Computed values

formula  symmetry  system  method  result
UVN3  Pnma  -  DFT (r2SCAN)  volumetric mass density 9.99 g/cm^3; energy above the convex hull of competing phases 132 meV atom⁻¹; cohesive energy E_c 6.25 eV per atom; density of states at the Fermi level 0.62 per eV per atom
LiAlO2  P41212  -  DFT (r2SCAN)  net magnetic moment μ 0.00 Bohr magnetons per atom
Cs2Zn3N2S  Cm  -  DFT (r2SCAN)  atomic volume 24.1 Å3/atom
EuIrSn2  Cmcm  -  r²SCAN+U, with Eu²⁺ and U = 5 eV  position of the lowest unoccupied 4f level (r2SCAN+U) 8.9 eV; position of the highest occupied 4f level (r2SCAN+U) -1.5 eV
ordered Na0.25Li0.75N  Cmmm  -  DFT (r2SCAN)  ΔH_f -0.28 eV per atom
HfSeS  P3m1  -  DFT (r2SCAN)  volumetric mass density 6.42 g/cm^3; energy above the convex hull of competing phases 2 meV atom⁻¹
K2TlBiF6  P21  -  r²SCAN+rVV10  atomic volume 19.0 Å3/atom
LaSe2  P21/c  -  hybrid DFT (HSE06)  calculated E_g^dir 1.23 eV
SrFe2OSe2  Pmmn  -  DFT (r2SCAN)  atomic volume 20.6 Å3/atom
TlGeBr3  Pm-3m  -  HSEsol  ΔH_f -0.67 eV per atom
Ag7ZrF15  Cm  gap: HSE06, wavelength: 808, thickness: 500  r²SCAN with independent particles and HSE06's gap, at long wavelengths  long-wavelength refractive index (IPA) 2.54; IPA birefringence Δn(0) in the static limit 0.599
RbZnSb  P63/mmc  -  r²SCAN+rVV10  exothermicity of the O2 uptake reaction 5.99 eV per molecule; relative mass taken up as O2 in the first step 5.9 %
YMn4B  P6/mmm  -  DFT (r2SCAN)  atomic volume 14.6 Å3/atom
CsYZnS3  Cmcm  -  DFT (r2SCAN)  atomic volume 27.4 Å3/atom
CsAs  P21/c  -  r²SCAN+rVV10  volumetric mass density 4.63 g/cm^3; energy above the convex hull of competing phases -12 meV atom⁻¹; cohesive energy E_c 2.54 eV per atom
LiMnGeF7  C2  -  r²SCAN+rVV10  maximum atomic magnetic moment μ_max 4.21 μ_B; net magnetization 0.00 T; ferromagnetic stabilization energy relative to the lowest competing magnetic order -1 meV per magnetic atom